DFT results

- SiF3I* dissociation to SiF3* and I* on NiSi(010) with mixed Ni/Si termination (indexed with b < a < c): r2SCAN+rVV10//rev-vdW-DF2 (remark: not checked against measurements) reaction energy at infinite separation of the adsorbed species -1.47 eV
- amorphous phase of In-Ga-Zn-O with 1:3:6 cation stoichiometry, O atom (neighbours Ga at 1.82 Å (which has 4 O), Zn at 1.87 Å (4 O), Zn at 1.90 Å (4 O); 2.68 Å from the defect) at interstitial H (charge -1; as H on metal; nearest metals Zn at 1.6 Å, Zn at 1.6 Å, In at 2.7 Å, Zn at 3.1 Å and Zn at 3.2 Å): HSE06 on r2SCAN geometries (remark: such values missed their lab check; a learned potential made the glass; usually not the lowest form at this charge; includes a lasting rearrangement of the glass) ¹⁷O quadrupolar coupling constant C_Q 4.82 MHz, electric-field-gradient (EFG) asymmetry η 0.31
- the reaction cyclo[CH2CH2CH2CH2CH2]* → cyclo[CH2CH2CH2CH2CH]* + H* on Ru(10-11): RPBE//rev-vdW-DF2 transition-state energy referenced to the vapor-phase reactant 0.94 eV
- polar o-Hf0.5Zr0.5O2 with 6.25% of the cations replaced by Er and 1.56% of the O sites left vacant as compensation, (111) film, εxx = εyy = -2%, single SQS cell (Hf15Zr15Er2O63): HSE06 on r2SCAN+rVV10 geometries (remark: not checked against measurements; 4f levels left out) calculated energy gap (counting any defect levels) 4.87 eV
- amorphous phase of In-Ga-Zn-O with 2:1:1 cation stoichiometry, O atom (bonded to 2 In and 1 Zn; 3.81 Å from the defect) at an O vacancy holding one H (charge +1; as H on metal; the missing O was bonded to 2 In and 2 Zn; nearest metals Zn at 1.8 Å, Zn at 2.0 Å, In at 2.3 Å, In at 2.6 Å and Ga at 3.4 Å): LAK on r2SCAN geometries (remark: such values missed their lab check; a learned potential made the glass) ¹⁷O quadrupolar coupling constant C_Q 2.19 MHz
- gaseous [VCl4]2: PBE0-D3(BJ) (remark: a ground state's spin is unsure) energy of the triplet above the singlet 0.0 kJ/mol
- the gas-phase ion-pair formation e⁻ + GaH2(NEtMe) → GaH(NEtMe)⁺ + H⁻ + e⁻: r2SCAN-D4//ωB97X-D3(BJ) (remark: not checked against measurements) thermodynamic threshold (T = 0 K) 9.04 eV
- dissociation of adsorbed SiH2F2 into adsorbed SiH2F and an adsorbed F atom on Ni-terminated δ-Ni2Si(100) (axes b < a < c): optB88-vdW//rev-vdW-DF2 (remark: not checked against measurements) reaction energy at infinite separation of the adsorbed species 0.48 eV
- a-MoO3 with 4.1 OH/nm² (Mo native oxide model), reaction [C6H6N]* + MoO2Cl2 → Cl* + [C6H6N]MoO2Cl at a full inhibitor layer of aniline (bound by aniline + OH* → C6H6N* + H2O; 2.7 per nm²), simulation cell cross-section 1.46 nm²: r2SCAN+rVV10 (remark: an unconfirmed saddle; one patch of a glass that a learned potential made) reacting Mo-N distance at the transition state (shorter of two) 2.22 angstrom, TS Mo···N distance, longer reacting contact 2.29 angstrom, reacting Cl-Mo distance at the transition state (shorter of two) 2.41 angstrom, TS Cl···Mo distance, longer reacting contact 3.06 angstrom
- clean tungsten (110) surface, reaction MoF6 → MoF5* + F* at a full inhibitor layer of 3-hexyne (bound by hexyne → C6H9* + ½ H2; 3.4 per nm²), simulation cell cross-section 1.48 nm²: rev-vdW-DF2//r2SCAN+rVV10 (remark: not checked against measurements; a product has no bond to the surface, and might desorb) reaction energy to the adsorbed products, relative to the separated reactants -1.03 eV
- wurtzite AlN alloyed with Ca and Sn at 4.17% and 4.17% of the cation sites, respectively, stress-free, Al44Ca2Sn2N48 SQS supercell, one configuration: r2SCAN (remark: not checked against measurements) lattice constant a 3.151 angstrom, cell length c 5.037 angstrom
- α-quartz silicon dioxide in P3_221, potassium interstitial (K_i), total spin moment of 0 μB in the +1 charge state and 1 μB in the 0 charge state: DD-r2SCAN (remark: one charge is never the lowest (negative U); one vibration describes it poorly; such values missed their lab check) Huang–Rhys factor S for relaxation in charge state +1 from the geometry of charge state 0 160, effective phonon energy ħΩ in charge state +1, along the +1/0 configuration coordinate 21 meV, effective phonon energy ħΩ in charge state 0, along the +1/0 configuration coordinate 24 meV, 0 K emission peak width (FWHM) for capture of a VBM hole by the 0 charge state 0.67 eV
- Li2 Sb1 in P-62c, r2SCAN lattice parameters and atomic positions: PBEsol + Boltzmann transport with a constant relaxation time (remark: the same calculation in r2SCAN missed its lab check on Hall coefficients for a constant mean free path; a component's sign depends on the scattering that is assumed; may not be converged; so anisotropic that a polycrystal's value can lie far from the mean) normal Hall coefficient at 295 K (low field along a, negative for n-type conduction) 3.97 ×10⁻¹⁰ m³/C, ordinary part of the weak-field Hall coefficient at 295 K for H//c (RH < 0 if electron-like) 44.4 ×10⁻¹⁰ m³/C, orientation-averaged normal Hall coefficient at 295 K (low field, negative for n-type conduction) 17.4 ×10⁻¹⁰ m³/C
- gas-phase reaction InMe3(thf) → InMe3 + THF, thf: tetrahydrofuran: PBE0-D3(BJ) reactant In-O distance to the leaving group 2.424 angstrom, total WMBO to the leaving ligand 0.23, relaxed force constant (1/compliance constant) of the scissile bond 41 N/m, Bader fragment charge of the leaving ligand before dissociation 0.03 e, electronic dissociation energy to unrelaxed fragments 63 kJ/mol
- amorphous InGaZnO4 of low density (4.75 g/cm³), Ga atom (bonded to 4 O; 3.47 Å from the defect) at an O vacancy (charge 0; the missing O was bonded to 1 In, 1 Ga and 1 Zn; nearest metals Ga at 1.5 Å, In at 1.9 Å, Zn at 2.2 Å, Ga at 3.3 Å and Ga at 3.4 Å): HSE06 on r2SCAN geometries (remark: such values missed their lab check; a learned potential made the glass; the sign means little, as η is near 1) gallium-71 quadrupolar coupling C_Q 17.8 MHz
- Si–Si bond-breaking reaction between HF2⁻ and Si(GeH3)(SiH3)(OH)-SiH3, a cluster model for SiGe, in water, 3 added explicit waters, c(etchant) = 1 mol/L, along the associative path: PBE0-D3(BJ)/SMD//B3LYP-D4 (remark: this method missed its lab check; no saddle was found, so a constrained structure stands in for it) ΔG_TS2 (Si-Si breaking, T = 25 °C, relative to the free reactants) 78.9 kJ/mol
- trinickel aluminide (Ni3Al) in Pm-3m, chlorine interstitial migration, at the top of the highest barrier on the 3D diffusion pathway, 3 Ni and 1 Al neighboring Cl: r2SCAN (remark: run without spin, though r2SCAN would give the crystal moments) closest Cl-Ni contact 1.95 angstrom, closest Cl-Al contact 2.20 angstrom, separation of the chlorine atom from the closest ideal Cl-neighboring nickel lattice site 1.31 angstrom, site-to-site distance d for the Cl jump 2.17 angstrom
- *CH3OH + *Br → *CH3O + *HBr on Mo(321): harmonic transition-state theory on rev-vdW-DF2 (remark: this method missed its lab check on barriers) base-10 logarithm of the per-site forward rate constant in s⁻¹ at 200 °C and unit coverages 1.6, base-10 logarithm of the per-site forward rate constant in s⁻¹ at 300 °C and unit coverages 3.6, base-10 logarithm of the per-site forward rate constant in s⁻¹ at 400 °C and unit coverages 5.0, log10 kb (s⁻¹ per site, unit coverages) at 300 °C 10.9
- Σ = 19 (331)[1-10] symmetrical tilt GB in fcc Rh: RPBE (remark: the same calculation in r2SCAN missed its lab check) grain boundary energy per unit area 1.167 J/m²
- AlBrCl3(a) → AlCl3(a) + Br(a) on Al3Sc(111)-Al/Sc: rev-vdW-DF2 (remark: this method missed its lab check) transition-state energy relative to the adsorbed reactant 0.19 eV
- titanium diboride (TiB2) in P6/mmm, cobalt dopant on a titanium site (Co_Ti), chemical potentials bounded by the elemental phases or spontaneous vacancy formation, competing compounds not considered: optB86b-vdW on r2SCAN geometries (remark: not checked against measurements; may not be converged with the cell's size) solution energy of Co under Ti-rich conditions, relative to bulk Co 4.34 eV, solution energy of Co under B-rich conditions, relative to bulk Co 1.05 eV
- an O vacancy near the interface of SiO2 on 4H-SiC(1-100), 4.6 Å into the amorphous SiO2 from interface 2, at a site bonded to 2 Si: HSE06 (remark: one site in one model) total spin magnetic moment (q = +1) 1 μB, shortest Si-Si distance across the vacancy in charge state +1 5.97 angstrom, largest atomic Hirshfeld spin population, on Si, charge state +1 0.69 μB
- indium(III) phosphide (InP), complex of an indium vacancy and a phosphorus vacancy (V_In–V_P), charge -1, spin 1/2, about C3v symmetry, nucleus: P with 4 In at 2.53 to 2.58 Å, 2.53 Å from the atom with the most spin, mean of 3 alike: DD-PBE0 on HSE06 geometries (remark: this charge is never the stable one) Voronoi spin population of the atom 0.034 electrons
- single Ru adatom on the Cu(100) surface alloy with 25 at.% Mo in the outermost layer: RPBE (remark: not checked against measurements; the program warned about an electronic state; the added element's arrangement is assumed) lowest hopping diffusion barrier 1.158 eV
- Cu2O(100) with 5.6×10¹⁴ cm⁻² bridging OH (copper native oxide model), reaction Ru(EtCp)(dmpd) → C14H19Ru* + H* (by C-H scission; Ru(EtCp)(dmpd) = (2,4-dimethylpentadienyl)(ethylcyclopentadienyl)ruthenium), surface cell area 1.43 nm², p = 10 Pa: transition-state theory on rev-vdW-DF2//r2SCAN+rVV10 (remark: this method missed its lab check on sticking probabilities; a by-product's leaving isn't counted; crowded by its periodic images; the product can fall back, so it assumes a further step that takes 1 s; with estimated vibrations) common logarithm of the net per-site reaction rate in s⁻¹ at 150 °C, competition from other reactions ignored -17.4, common logarithm of the net per-site reaction rate in s⁻¹ at 250 °C, competition from other reactions ignored -16.9, common logarithm of the net per-site reaction rate in s⁻¹ at 350 °C, competition from other reactions ignored -16.6, common logarithm of the net per-site reaction rate in s⁻¹ at 450 °C, competition from other reactions ignored -16.3
- gaseous SiBr2: PBE0-D3(BJ) R(Si-Br) 2.25 angstrom
- TiBr2/C54-TiSi2(131) (Si/Ti-terminated, axis convention a < b < c): rev-vdW-DF2 (remark: this method missed its lab check) formation energy (reference species: Ti(s), HBr(g), H2(g)) -5.30 eV
- gallium(III) nitride (GaN), gallium-on-nitrogen antisite defect (Ga_N), total spin moment of 0 μB in the +4 charge state and 1 μB in the +3 charge state: HSE06 + one-dimensional multiphonon theory (remark: one charge is never the lowest (negative U); other routes probably dominate; the repulsion is overstated; depends on where the coupling is taken; such values missed their lab check badly, and real capture can be far faster) direct multiphonon-emission cross section for valence-band hole capture at 300 K, q = +3 1.3e-22 cm², direct multiphonon-emission cross section for valence-band hole capture at 150 K, q = +3 1.6e-24 cm², direct multiphonon-emission cross section for valence-band hole capture at 450 K, q = +3 1.1e-21 cm², nonradiative hole capture coefficient at 300 K, direct multiphonon emission, for a centre initially in charge state +3 1.3e-15 cm³/s, apparent activation energy Eσ for hole capture at charge +3, from the cross-section near 300 K 0.15 eV
- one Pd atom on suspended graphene with a H-saturated double vacancy, each of its 4 edge atoms bearing one H: RPBE on r2SCAN+rVV10 geometries (remark: the same calculation in r2SCAN+rVV10 missed its lab check) −ΔE_ads at the most stable site, relative to the free atom 1.06 eV, ETS (through-sheet penetration, free atom = 0) 0.39 eV, ΔE at the most stable site, relative to an adatom on the defect-free sheet -0.41 eV, energy at the through-sheet saddle point with respect to an adatom on the defect-free sheet 1.05 eV
- wz-ZnO with a cation-site Mg concentration of 8.33%, stress-free, Zn44Mg4O48 SQS supercell, one configuration, monodomain: r2SCAN (remark: not checked against measurements) stiffness coefficient C11 209 GPa, stiffness coefficient C12 126 GPa, stiffness coefficient C13 111 GPa, stiffness coefficient C33 216 GPa, stiffness coefficient C44 39 GPa
- an isolated pair of neutral Y and Hg atoms, lowest electronic state found: scalar-relativistic r2SCAN energy gap between the two lowest electronic configurations found at 1.6 Å 0.46 eV, energy gap between the two lowest electronic configurations found at 1.8 Å 0.56 eV, energy gap between the two lowest electronic configurations found at 2 Å 0.47 eV, energy gap between the two lowest electronic configurations found at 2.2 Å 0.37 eV, energy gap between the two lowest electronic configurations found at 2.4 Å 0.08 eV, energy gap between the two lowest electronic configurations found at 2.6 Å 0.05 eV
- amorphous In-Zn oxide (In:Zn = 1:3), H atom (of a hydroxyl; nearest O at 0.985 and 1.86 Å; its O has Zn at 2.05 Å (which has 4 O), Zn at 2.06 Å (4 O), Zn at 2.08 Å (5 O)) at interstitial H (charge +1; as a hydroxyl; nearest metals Zn at 2.5 Å, Zn at 2.5 Å, Zn at 2.6 Å, Zn at 2.6 Å and Zn at 2.6 Å): LAK on r2SCAN geometries (remark: such values missed their lab check, which had only other elements; a learned potential made the glass; includes a lasting rearrangement of the glass) ²H quadrupole coupling constant C_Q 0.234 MHz, electric-field-gradient (EFG) asymmetry η 0.07